Calculated properties

Formula & System & Method & Remark & s-channel spin population in the atom's projector augmented-wave sphere [electrons] & on-site p spin magnetisation within the PAW radius [electrons] & d component of the site-projected spin magnetisation (PAW sphere) [electrons] \\
\hline
low-density non-crystalline InGaZnO$_{4}$ (mass density 5.53 g/cm³) & In atom (neighbours O at 2.01, 2.16, 2.17, 2.22 and 2.29 Å; nearest metal In at 3.25 Å; 4.72 Å from the defect) at an O vacancy holding one H (charge 0; as H on metal; the missing O was bonded to 2 In and 1 Ga; nearest metals Ga at 1.7 Å, In at 2.6 Å, Ga at 2.9 Å, Zn at 3.2 Å and Ga at 3.5 Å) & HSE06 on r2SCAN geometries & a learned potential made the glass; it may ionize in a larger cell; this form is never the stable one in HSE06 & 0.006 & 0.002 & 0.001 \\